## dissociative electron attachment to gas-phase PH(SiH3) producing PH⁻ and SiH3
ωB97M-V//ωB97X-D3(BJ) results
remark: not checked against measurements
thermochemical threshold at 0 K: 1.87 eV

## reaction Fe(CO)4(PH3)(g) + e⁻ → Fe(CO)4⁻(g) + PH3⁺(g) + e⁻
r2SCAN-D4//ωB97X-D3(BJ) results
remark: not checked against measurements; the double hybrid and the other functionals disagree
thermochemical threshold at 0 K: 8.63 eV

## the gas-phase dissociative ionization e⁻ + ZrHF → ZrF⁺ + H + 2 e⁻
r2SCAN-D4//ωB97X-D3(BJ) results
remark: not checked against measurements
thermochemical threshold at 0 K: 9.73 eV

## gas-phase dissociative electron attachment e⁻ + HfH(NMe2)3 → Hf(NMe2)3⁻ + H
B2GP-PLYP-D3(BJ)//ωB97X-D3(BJ) results
remark: not checked against measurements
thermochemical threshold at 0 K: 3.30 eV

## gas-phase dissociative electron attachment e⁻ + BCl(NMe2)2 → B(NMe2)2 + Cl⁻
r2SCAN-D4//ωB97X-D3(BJ) results
remark: not checked against measurements
thermochemical threshold at 0 K: 1.50 eV

## the gas-phase dissociative electron attachment e⁻ + Mo(dmae) → Mo + dmae⁻, dmae: 2-dimethylaminoethoxo
PBE0-D3(BJ)//ωB97X-D3(BJ) results
remark: not checked against measurements
thermochemical threshold at 0 K: 1.51 eV

## negative-ion formation pathway Be(OH) + e⁻ → OH⁻ + Be in the gas phase
CCSD(T)//ωB97X-D3(BJ) results
remark: not checked against measurements
thermochemical threshold at 0 K: 2.72 eV

## the gas-phase dissociative electron attachment e⁻ + RuMeCl2 → RuCl2 + CH3⁻
CCSD(T)//ωB97X-D3(BJ) results
remark: not checked against measurements
thermochemical threshold at 0 K: 1.86 eV

## gas-phase ion-pair formation e⁻ + SnMe3(CH2tBu) → SnMe2(CH2tBu)⁺ + CH3⁻ + e⁻
B2GP-PLYP-D3(BJ)//ωB97X-D3(BJ) results
remark: not checked against measurements
thermochemical threshold at 0 K: 8.97 eV

## electron-induced loss of a singly charged fluorine cation from gas-phase MoFCl5 leaving neutral MoCl5 and 2 free electrons
r2SCAN-D4//ωB97X-D3(BJ) results
remark: not checked against measurements
thermochemical threshold at 0 K: 20.78 eV

## gas-phase dissociative electron attachment e⁻ + PGMEA → CH3OCH2CH(O)CH3⁻ + CH3CO, parent molecule: 1-methoxy-2-propyl acetate
PBE0-D3(BJ)//ωB97X-D3(BJ) results
remark: not checked against measurements
thermochemical threshold at 0 K: 2.31 eV

## the gas-phase dissociative ionization e⁻ + PH2(iPr) → PH2 + iPr⁺ + 2 e⁻
r2SCAN-D4//ωB97X-D3(BJ) results
remark: not checked against measurements
thermochemical threshold at 0 K: 9.92 eV

## gas-phase dissociative ionization e⁻ + SiH3(NMe2) → SiH3⁺ + NMe2 + 2 e⁻
PBE0-D3(BJ)//ωB97X-D3(BJ) results
remark: not checked against measurements
thermochemical threshold at 0 K: 11.82 eV

## dissociative electron capture by gaseous IrH2F to give IrHF⁻ and atomic hydrogen
B2GP-PLYP-D3(BJ)//ωB97X-D3(BJ) results
remark: not checked against measurements
thermochemical threshold at 0 K: 0.49 eV

## gas-phase dissociative ionization e⁻ + RuCpH(CO)2 → RuCp(CO)2⁺ + H + 2 e⁻
ωB97M-V//ωB97X-D3(BJ) results
remark: not checked against measurements
thermochemical threshold at 0 K: 9.94 eV

## Cl⁻ formation from gaseous YCl3(AsH3) by electron-induced ion-pair dissociation, leaving YCl2(AsH3)⁺
ωB97M-V//ωB97X-D3(BJ) results
remark: not checked against measurements
thermochemical threshold at 0 K: 7.74 eV